DFT-r2SCAN gives NaSiON (space group Pca21) a calculated Eg of 4.74 eV.
DFT-HSE06 predicts that MnAl2(PO4)2(OH)2·8H2O (space group P-1) has a calculated Eg of 5.32 eV.
DFT-HSE06 predicts that Sc8CSe3S3 (space group R-3m) has a calculated Eg of 0.00 eV.
DFT-HSE06 gives Lu3TaO7 (space group Pnma) a calculated Eg of 5.15 eV.
r²SCAN+rVV10 predicts that Cs4ZrO4 (space group P21/c) has a calculated Eg of 3.40 eV.
DFT-HSE06 predicts that K3Cd2PuO6 (space group C2/m) has a calculated Eg of 2.92 eV.
DFT-HSE06 gives Sr2CoFeO6 (space group I4/mmm) a calculated Eg of 0.00 eV.
DFT-r2SCAN gives CaCu2ZnSi (space group Imm2) a calculated Eg of 0.00 eV.